formula & symmetry & case & theory & remark & result \\
\hline
InGaZnO4 & P2/m & Zn on Ga's site, with its cations ordered, net spin 2 μB at charge +1 and 1 μB at charge 0, in a metastable form at charge +1 & r2SCAN & one charge would lose its carrier to a band; depends on the cell's size & mass-weighted displacement ΔQ between the charge states (+1/0) 0.58 amu^½ Å; largest displacement of an atom between the charge states (+1/0) 0.03 Å \\
NiSi(010) (MnP prototype) with randomly placed, subsequently annealed H atoms at an areal density of 7.0 per nm² & - & averaged over 2 independent structures, in-plane cell area 114 Å² & r²SCAN + Boltzmann transport & this method missed its lab check on pure metals & diffuseness 1 - p of electron scattering (share of drift momentum lost, 0 if specular) 0.880; added resistivity times thickness per surface of a thick film (averaged over current directions) 19.09 μΩ cm nm; added resistivity times thickness per surface of a thick film (current along [100]) 14.31 μΩ cm nm; added resistivity times thickness per surface of a thick film (current along [001]) 23.87 μΩ cm nm \\
gaseous YCl & - & name: yttrium monochloride & ωB97M-V without VV10//ωB97X-D3(BJ) & - & dipole moment 2.75 D \\
perovskite CaTiO3 with 1 Ti replaced by Nb and 1 O by N in a supercell of 8 formula units & - & lowest-energy configuration found, zero stress, space group P1, pseudocubic axes with a ≤ b ≤ c & LDA & not checked against measurements; functionals disagree on how polar it is; includes local shifts around the defects & mean polar displacement of Ti along a 0.020 Å; mean polar displacement of Ti along b 0.017 Å; mean polar displacement of Ti along c 0.026 Å \\